First-principles data

Within optB88-vdW, ordered Al₀.₅In₁.₅S₂Se (space group Cm, no. 8) is found to have an energy of mixing ΔE_mix (reference states: In₂S₂Se and Al₂S₂Se, both in space group I41md) of -3.321 meV/atom.
Within r2SCAN+D4, ordered Al₁.₅In₀.₅S₂Se (space group Cm, no. 8) (remark: doubtful: it includes the strain energy of another functional's geometry) is found to have an energy of mixing ΔE_mix (reference states: In₂S₂Se and Al₂S₂Se, both in space group I41md) of -1.180 meV/atom.